Q: What does an optimally tuned hybrid (PBE-based, with a spin-orbit correction) give for CaBeAsF (P4/nmm)?
A: The offset of the lowest direct gap above the band gap, calculated with the optimally tuned hybrid is 0.00 eV.

Q: What does r2SCAN+U give for BaCuB2O5 (C2)?
A: The incompressibility is 62 GPa.

Q: What does r²SCAN give for LiCu2AsS4 (I-42m)?
A: The magnetic moment is 0.00 μB per atom.

Task: estimate the PBEsol result for Fe2Co3Al (P-3m1).
Answer: cell volume per atom 11.1 Å³ per atom